[DFT-PBEsol] wurtzite indium(III) antimonide, (10-10) face, d_slab = 11.9 Å: electron affinity χ = 4.0 eV; vs experiment: InSb (phase not stated): electron affinity 4.59 eV (77 K)
[HSE06+D3(BJ)-ATM] stannous oxide (Pmn2₁, no. 31), two-dimensional structure, N = 4 layers: electron affinity χ = 3.1 eV; vs experiment: SnO (P4/nmm): electron affinity 3.8 eV (printed film about 4 nm thick, UPS)